Q: What does ωB97M-V/C-PCM//B3LYP-D4 give for the aqueous cleavage of the Si-Si bond of Si(SiH3)(OH)2-SiH3 (a cluster model of silicon) by HF2⁻ (3 further explicit waters, etchant at 1 mol/L, associative path) (remark: this method missed its lab check; in ωB97M-V/SMD it lies below a neighboring minimum, so is no barrier from that side)?
A: The free energy of the third activated complex (H transfer) relative to the sum of the individual reactant free energies at 25 °C is 33.9 kJ mol⁻¹.

Q: What does PBE0-D3(BJ) give for the gas-phase reaction BMe2(NCO) → BMe2 + NCO (remark: not checked against measurements)?
A: The bond-breaking enthalpy at 298 K is 562.1 kJ mol⁻¹ and the ΔrS(298 K, 1 bar) is 165 J/(mol K).

Task: estimate the ωB97X-D3(BJ) result for gaseous HSCH2CH2SH⁻ (doublet, in loosely held pieces, anion of: 1,2-ethanedithiol) (remark: the ion is at best metastable).
Answer: d_min(C–S) 1.841 angstrom, d_min(S–H) 1.342 angstrom, d_min(C–H) 1.084 angstrom and C–C separation 1.476 angstrom

Q: What does DFT (r2SCAN) give for an O atom (bonded to 1 In, 1 Ga and 1 Zn; 3.66 Å from the defect) at an O vacancy (charge 0; the missing O was bonded to 2 Ga and 2 Zn; nearest metals Ga at 1.4 Å, Zn at 1.6 Å, Zn at 2.3 Å, Ga at 2.4 Å and Zn at 3.5 Å) in am-InGaZnO4 (remark: not checked against measurements; a learned potential made the glass; with the core hole its sign may differ)?
A: The O 1s binding energy shift in the initial-state approximation, relative to the O mean in the pristine film is 0.08 eV and the initial-state contribution to the O 1s binding energy shift, referenced to the same atom with no defect present is -0.01 eV.

Task: estimate the DFT-PBEsol result for L10 InMg (r2SCAN structure).
Answer: average carrier speed at the Fermi level 14.6 ×10⁵ m/s

Q: What does PBE0-D3(BJ)//ωB97X-D3(BJ) give for the gas-phase dissociative electron attachment e⁻ + MoMeCl4 → MoMeCl3 + Cl⁻ (remark: not checked against measurements)?
A: The thermochemical onset at 0 K is -1.40 eV.

Task: estimate the HISS result for Ti on Hf's site in monoclinic HfO2 (space group P21/c) (net spin 0 μB at charge 0 and 1 μB at charge -1) (remark: the host also self-traps holes; such barriers missed their lab check, and real ones can be far lower).
Answer: classical barrier for hole capture at charge state -1 (configuration-coordinate diagram) 2.16 eV and activation barrier for capture of a hole at charge -1, Marcus model 1.71 eV

Task: estimate the r²SCAN on r²SCAN+rVV10 geometries result for an S atom (bonded to H and C, and to Ti of the surface) of intact adsorbed MeSH on bare, unpassivated (001) surface of the C54 polymorph of TiSi2 (coverage 0.64 per nm²) (remark: the thin slab distorts; the surface is metastable, as it has a lower form).
Answer: initial-state Bader charge of S (no core hole) -0.08 e, final-state partial charge on S from Bader analysis, including the charge of the core hole -0.19 e and adsorbate Bader electron gain in the core-hole state (overstates charge transfer) 0.68

Q: What does transition-state theory on r²SCAN+rVV10 give for one Kr atom in compacted amorphous SiO2 (remark: not checked against measurements; the glass is a bond-switching model; uncertain by an order of magnitude or more; a real film may be far more permeable)?
A: The log10 P (P in mol m⁻¹ s⁻¹ Pa⁻¹, dilute gas, 25 °C, median of 5 cells) is -66.9, the log10 P (P in mol m⁻¹ s⁻¹ Pa⁻¹, dilute gas, 200 °C, median of 5 cells) is -47.6, the log10 P (P in mol m⁻¹ s⁻¹ Pa⁻¹, dilute gas, 400 °C, median of 5 cells) is -37.8 and the log10 P (P in mol m⁻¹ s⁻¹ Pa⁻¹, dilute gas, 900 °C, median of 5 cells) is -27.8.

Task: estimate the PBEsol on r²SCAN geometries result for a Ge-for-Si substitution in CoSi2 (space group Fm-3m) (remark: not checked against measurements).
Answer: Ge impurity formation energy, referenced to bulk Ge and bulk Si 0.74 eV

Task: estimate the r²SCAN+rVV10//rev-vdW-DF2 result for the reaction Mo(NH)I3* → MoI3* + NH* on Mo/N-terminated β-Mo2N(001) (remark: the same calculation in rev-vdW-DF2 missed its lab check; the program warned about an electronic state; only an estimate, as no saddle converged).
Answer: reaction barrier measured from the adsorbed reactant 0.89 eV

Task: estimate the r²SCAN+rVV10 result for N2 on Si(100)(2×1) with a single NH2 and a single H on each dimer, the NH2 groups aligned on one side of the row (coverage 0.85 per nm², intact).
Answer: adsorbate charge state from Bader charge analysis (net charge, electron gain negative) -0.01 e and vacuum level shift upon adsorption -0.01 eV

Task: estimate the r²SCAN+rVV10 result for a W atom (in F4W; bonded to 4 F, and to N of the surface) of reacted WF6 (split into F4W (on N and Si) and 2 × F (on Si)) on bare (0001) face of beta-Si3N4 (coverage 0.67 per nm²) (remark: the surface is metastable, as it has a lower form; other products may be lower).
Answer: length of the shortest tungsten–fluorine bond 1.82 angstrom, W-F bond length (max) 2.10 angstrom, d(W–N_surf) 1.72 angstrom and vertical position with respect to the top non-H surface atom prior to adsorption 1.6 angstrom

Q: What does PBE0-D3(BJ)//ωB97X-D3(BJ) give for the gas-phase dissociation In(CH2tBu)Cl2 → In(CH2tBu)Cl + Cl (remark: not checked against measurements)?
A: The D_0 is 3.89 eV.

Task: estimate the dielectric-dependent range-separated hybrid r²SCAN result for an adatom of Cu on free-standing monolayer 1T-HfS2.
Answer: ground-state charge for electron chemical potential at midgap 1 e, highest thermodynamically stable charge state 1 e and q_min (stable charge states) 0.00 e

Task: estimate the r²SCAN + T-matrix result for an As-for-Si substitution in 3C-CSi (space group F-43m) (charge +1) (remark: not checked against measurements; the defect's scattering is probably a little low; a weak resonance can come from the cell's size).
Answer: phonon frequency at the scattering resonance 6.5 THz

Task: estimate the DFT (LDA) result for polar orthorhombic (Pca21) HfO2 with Zr on 50% of the cation sites, with the dopants filling adjacent cation planes in turn, normal to the polar phase's c axis (stress-free, Hf16Zr16O64 cell, single domain, axis 1 the long one and 3 along the polarization as counted from fluorite) (remark: not checked against measurements).
Answer: piezoelectric coefficient d33 -3.0 pm/V, piezoelectric coefficient d31 -1.1 pm/V, piezoelectric coefficient d32 -2.3 pm/V, piezoelectric coefficient d15 -1.8 pm/V, piezoelectric coefficient d24 8.2 pm/V and effective piezoelectric coefficient d33,f of a clamped film along c -4.13 pm/V

Task: estimate the transition-state theory with Eckart tunneling on r²SCAN-D4//ωB97X-D3(BJ) result for the gas-phase ligand exchange Zn(CH3)2 + SiH3N(CH3)2 → Zn(N(CH3)2)(CH3) + SiH3CH3 (remark: not checked against measurements).
Answer: log10 k at 100 °C (high-pressure limit, k in cm³ molecule⁻¹ s⁻¹) -25.9, log10 k at 200 °C (high-pressure limit, k in cm³ molecule⁻¹ s⁻¹) -23.6, log10 k at 300 °C (high-pressure limit, k in cm³ molecule⁻¹ s⁻¹) -22.1 and log10 k at 400 °C (high-pressure limit, k in cm³ molecule⁻¹ s⁻¹) -21.0

Task: estimate the RPBE//rev-vdW-DF2 result for the bond scission of adsorbed CH3CH2CH2CH3 that gives CH3CH2CH2CH2* and H* on ruthenium (10-15) (remark: the reactant is unbound in this method, so this means little).
Answer: reaction barrier measured from the adsorbed reactant 0.72 eV

Q: What does ωB97M-V/C-PCM//B3LYP-D4 give for the wet-etch step in which aqueous HF2⁻ breaks the In-N bond of the InN cluster model In(OH)2(H2O)-NHIn(OH)2(H2O) (3 further explicit waters, etchant at 1 mol/L, a path on which the metal first binds the new group) (remark: this method missed its lab check; includes the metal's uptake of water; the metal may hold too few waters; forms with a further bridge, which can be much lower, were left out)?
A: The relative Gibbs energy of the pre-reactive complex (25 °C, separated reactants as zero) is -49.9 kJ mol⁻¹, the Gibbs free energy of the first transition state (In-F bond formation) relative to the separated reactants at 25 °C is -38.9 kJ mol⁻¹, the G(first intermediate) − G(separated reactants) at 25 °C (intermediate with the bond intact and a new non-water group on the metal) is -72.2 kJ mol⁻¹, the ΔG‡(TS2) with respect to the separated reactants for In–F bond formation at 25 °C is -20.0 kJ mol⁻¹, the second-intermediate free energy referenced to the free reactants (bond not yet broken, entering group other than water bonded to the metal, 25 °C) is -91.3 kJ mol⁻¹ and the ΔG‡ for In-N bond cleavage via TS3 measured from the separated reactants at 25 °C is -13.6 kJ mol⁻¹.

Task: estimate the RPA@PBEsol//r²SCAN+rVV10 result for H2O adsorbed on hydroxylated β-Ga2O3(010), with 5.8 terminal OH and 5.8 bridging OH per nm² (coverage 0.73 per nm², intact) (remark: not checked against measurements).
Answer: adsorption energy E_ads (negative = exothermic) -0.73 eV

Task: estimate the PBEsol on r²SCAN geometries result for the coherent twin boundary on (111) in Cu (space group Fm-3m) (under 2% tensile biaxial strain in the plane) (remark: not checked against measurements).
Answer: fault energy per unit area 26.6 mJ/m²

Q: What does rev-vdW-DF2 give for P2 adsorbate on TaSi2(10-12), Si-terminated (remark: the surface itself rearranges)?
A: The sum of net atomic Bader charges over the adsorbate is -1.51 e, the adsorption-induced work function shift Δφ for a surface area of 1.53 nm² per adsorbate is -0.05 eV and the ω_max of the adsorbate (harmonic) is 339 cm⁻¹.

Task: estimate the RPBE-D3//r²SCAN+rVV10 result for Hf(OEt)4 adsorbed on Si0.5Ge0.5(100)-(2×1), with one H on each dimer atom (coverage 0.41 per nm², intact) (remark: not checked against measurements; one random arrangement of the alloy; counts from the monomer, though the vapour can be largely dimers; at best metastable, as a reacted form is lower in r2SCAN+rVV10).
Answer: adsorption energy E_ads (negative = exothermic) -0.67 eV

Task: estimate the RPBE ΔSCF on r²SCAN+rVV10 geometries result for a C atom (bonded to H, O and C, and to Mo of the surface) of intact adsorbed benzaldehyde on Mo(110) with one threefold-site O atom per two top-layer Mo atoms (2×1 periodicity) (coverage 0.89 per nm²) (remark: its lab check passed, but had no case like this).
Answer: C 1s binding energy (referenced to the Fermi level, calibrated to one measured line) 284.26 eV

Q: What does RPBE give for the Σ13 (111) twist grain boundary in fcc Al (remark: the same calculation in r2SCAN missed its lab check)?
A: The specific grain boundary energy is 0.220 J/m².

Task: estimate the PBE0-D3(BJ)//ωB97X-D3(BJ) result for H-atom loss on electron ionization of gaseous SiH2(PH3) (products: SiH(PH3)⁺ + H + 2 e⁻) (remark: not checked against measurements).
Answer: thermochemical onset at 0 K 10.11 eV

Task: estimate the a collision-limit estimate on ωB97M(2)//PBE0-D3(BJ) result for the gas-phase reaction ReBr2 → ReBr + Br (remark: not checked against measurements; a ground state's spin is unsure).
Answer: log10 of an upper bound on the high-pressure rate constant in s⁻¹ at 200 °C -28.2, log10 of an upper bound on the high-pressure rate constant in s⁻¹ at 300 °C -20.4 and log10 of an upper bound on the high-pressure rate constant in s⁻¹ at 400 °C -14.9

Q: What does r²SCAN on HSE06 geometries give for a Cu-for-Ti substitution in rutile (O2Ti) (charge +2, spin 5/2, about C1 symmetry, nucleus: O with 2 Ti at 1.89 to 1.99 Å and 1 Cu at 1.96 Å, 1.96 Å from the atom with the most spin, mean of 2 alike) (remark: a lower, rearranged state exists; in a test radical the isotropic part was over 25% off the all-electron value)?
A: The isotropic ¹⁷O HFCC is -15.9 MHz and the electron–nuclear dipolar coupling constant T for ¹⁷O (A∥ = A_iso + 2T) is -4.63 MHz.

Q: What does r²SCAN + SOC + Boltzmann transport with a constant mean free path give for MgTlY (space group P-62m) (r2SCAN structure) (remark: not checked against measurements)?
A: The Δρ⊥/ρ0 (orbital, averaged over three axes, Bλ = 100 T·nm) is 2.8 %, the Δρ⊥/ρ0 (orbital, averaged over three axes, Bλ = 1000 T·nm) is 120 %, the relative resistivity change from orbital motion in a longitudinal magnetic field, averaged over three axes at Bℓ = 100 T nm is 0.89 % and the relative resistivity change from orbital motion in a longitudinal magnetic field, averaged over three axes at Bℓ = 1000 T nm is 16 %.

Task: estimate the ωB97M-V without VV10//ωB97X-D3(BJ) result for gaseous Co(MeCp)(CO)2 (name: dicarbonyl(methylcyclopentadienyl)cobalt).
Answer: μ 2.34 D

Task: estimate the LAK on r²SCAN geometries result for a Zn atom (bonded to 4 O; to 5 O without the defect; 2.58 Å from the defect) at an O vacancy holding one H (charge +1; as H on metal; the missing O was bonded to 2 In and 2 Zn; nearest metals Zn at 1.8 Å, In at 2.2 Å, Zn at 2.6 Å, In at 3.1 Å and Ga at 3.1 Å) in a-InGaZnO (In:Ga:Zn = 3:1:1) (remark: such values missed their lab check; a learned potential made the glass).
Answer: zinc-67 quadrupolar coupling C_Q 11.1 MHz